Calculated properties

We ran DFT (r2SCAN) on an O atom (bonded to 1 In and 2 Ga; 3.49 Å from the defect) at interstitial H (charge +1; as a hydroxyl; nearest metals Ga at 2.4 Å, Ga at 2.5 Å, Ga at 2.7 Å, Ga at 2.7 Å and In at 3.5 Å) in amorphous oxide of In and Ga in the atomic ratio 1:5 (remark: such values missed their lab check; a learned potential made the glass; includes a lasting rearrangement of the glass) and found that its quadrupole coupling C_Q of ¹⁷O is 4.81 MHz and its field-gradient asymmetry η is 0.47. We ran r²SCAN on r²SCAN+rVV10 geometries on a Zr atom (in Cl3Zr; bonded to 3 Cl, and to 2 O of the surface) of reacted ZrCl4 (split into Cl3HOZr (with OH from the slab, on O) and Cl (on Ge)) on Ge(100)-(2×1) slab with one OH at the same end of every dimer in a row and one H at the opposite end (surface concentration Γ = 0.78 nm⁻²) (remark: other products may be lower) and found that its Bader charge of Zr (ground state) is 2.47 e. We ran r²SCAN+rVV10 on the reaction Si-N + H2S → Si-SH + H-N of one molecule with one Si-N bond in vitreous Si2N2O (1.87 Å bond (chosen for low TS and low product), Si attacked with 1 O and 3 N neighbours, leaving N with 3 Si neighbours at 89° and 153° to the bond) (remark: barely checked against measurements; a learned potential made the glass; probably about 0.2 eV too low, to judge by coupled cluster on molecules; a higher saddle may lie on the way) and found that its transition-state energy (relative to the free gas and the empty glass) is 1.45 eV and its activation barrier (from the molecule's lowest state beside the bond) is 1.07 eV. When an O atom (bonded to 3 In; to 4 In without the defect; 3.37 Å from the defect) at an O vacancy (charge +2; the missing O was bonded to 4 In; nearest metals In at 2.5 Å, In at 2.5 Å, In at 2.5 Å, In at 2.7 Å and In at 3.5 Å) in amorphous-phase In2O3 is calculated with DFT (r2SCAN) (remark: not checked against measurements; a learned potential made the glass; without the cell's charged background, about 0.2 eV higher per unit of positive charge; with the core hole its sign may differ), the initial-state O 1s binding-energy shift (relative to its element's mean in the defect-free film) is 0.16 eV and the initial-state O 1s binding-energy shift (relative to the same atom without the defect) is 0.20 eV. We ran r²SCAN+rVV10//rev-vdW-DF2 on NiCp(NO) adsorbed on Si-terminated NiSi2(111) precovered with 5.2 CH3 per nm² (supercell area of 1.15 nm²) (remark: the same calculation in rev-vdW-DF2 missed its lab check on clean surfaces) and found that its adsorption energy (negative if bound) is -1.33 eV and its change in adsorption energy from the clean surface (positive if weaker) is 0.50 eV. We ran rev-vdW-DF2 on the band of the symmetric In-C stretch of CH3 bonded to In (one mode per cell) at the reacting site after the step InMe3 → InMe2* + Me* on Ru(0001) covered by a quarter monolayer of hcp-hollow O in a (2×2) structure (1.0 nm² surface cell) (remark: not checked against measurements; the product may have lower forms) and found that its infrared intensity (per cell, field normal to the surface) is 3.2 km/mol. We ran PBEsol on rescaled r²SCAN geometries on a freestanding 1.14 nm thick membrane with (110) surface orientation, made of Cu [Fm-3m] (slab of 9 atomic layers, ordered F adlayer (5.5 atoms/nm²) on the top surface, 300 K, transport along [001]) (remark: not checked against measurements) and found that its ballistic conductance per width is 11.7 G₀/nm, its ballistic conductance per cross-sectional area is 0.799 ×10¹⁵ S/m², its ratio to the bulk's ballistic conductance per area is 0.715, its ratio to the bulk's conductivity (at the same constant relaxation time) is 0.534 and its ratio to the clean film's ballistic conductance (along the same crystal direction) is 0.824. We ran PBEsol on HSE06 geometries on a Fe–Zn defect pair (Fe_{Ga}–Zn_{Ga}) in Ga1 N1 (charge 0, spin 2, about C1 symmetry, nucleus: Ga with 4 N at 1.94 to 1.97 Å, 3.2 Å from the atom with the most spin) and found that its quadrupole coupling eQVzz/h of ⁶⁹Ga is 11.3 MHz and its net spin on the atom (in its Voronoi cell) is 0.018 electrons. When the reaction NiCp(NO)* → Ni(NO)* + (Cp)* on Al/Ni-terminated NiAl(110) precovered with 3.0 (Cp) per nm² (supercell area of 1.64 nm²) is calculated with harmonic transition-state theory on RPBE//rev-vdW-DF2 (remark: a lower path may have been missed; only an estimate, as no saddle converged; may be too fast, as any rise to the separated fragments isn't counted; the reactant is unbound in this method, so this means little), the log10 of the forward rate constant in s⁻¹ (200 °C) is -4.7, the log10 of the forward rate constant in s⁻¹ (300 °C) is -1.2 and the log10 of the forward rate constant in s⁻¹ (400 °C) is 1.2. We ran harmonic transition-state theory on rev-vdW-DF2 on the reaction Ti(cyclo[CCHCHCHCH])Cl3* → TiCl3* + cyclo[CCHCHCHCH]* on Si/Ti-terminated C54-TiSi2(131) (axes a < b < c) (remark: this method missed its lab check on barriers; the saddle has no imaginary mode on a rigid slab; close to its periodic image, so may depend on the cell's size; the barrier may be too low, as DFT didn't follow the whole path; the saddle is mainly another motion than the bond's breaking) and found that its log10 of the backward rate constant in s⁻¹ (300 °C, per site at unit coverages) is -9.7. We ran DFT (r2SCAN) on the (40-43) twinning boundary in the WC-type phase of TaN (remark: not checked against measurements; a lower structure may exist) and found that its grain boundary energy is 2.746 J/m² and its excess volume per area is 0.54 Å. When the Si-site vacancy in the interface region of SiO2 on a 4H-SiC(11-20) substrate (4H-SiC, 0.7 Å in from interface 1, bonding 3 C + 1 O) is calculated with DFT (r2SCAN) (remark: one site in one model; a lower electronic state wasn't relaxed; not converged with the cell's size; the same calculation in HSE06 missed its lab check), the effective correlation energy U (charge -3) is 0.51 eV.